crystal	case	method	remark	Ga 2p BE shift vs. the defect-free film's Ga mean (average of 14 Ga sites) [eV]	min. ΔBE(Ga 2p) (14 Ga sites, vs. mean Ga BE of the defect-free film) [eV]	XPS binding-energy shift of Ga 2p from the gallium average in the defect-free film (highest value among 14 sites where the probed atom is Ga) [eV]
underdense amorphous InGaZnO₄ of density 5.53 g/cm³	nearest metal to an H on metal at an O vacancy holding one H (charge -1; with two electrons trapped on metals)	r2SCAN ΔSCF	not checked against measurements; a learned potential made the glass; without the cell's charged background, about 0.2 eV higher per unit of positive charge; some sites may ionize in a larger cell; some sites aren't minima in HSE06; some sites include a lasting rearrangement of the glass; most sites are probably less stable than at charge +1	-0.02	-0.44	0.83